Computed values

Task: estimate the HSE06 result for a Zn_i center in zinc-blende GeSi (ordered model, charge q = 0) (remark: from a small supercell, whose images affect the defect strongly).
Answer: Zn–Si interatomic distance (4 closest Si neighbours) 2.48 Å, stretching force constant between zinc and each of its 4 nearest silicon atoms 3.9 eV/Å², Zn–Ge interatomic distance (6 closest Ge neighbours) 2.82 Å and stretching force constant between zinc and each of its 6 nearest germanium atoms 1.7 eV/Å²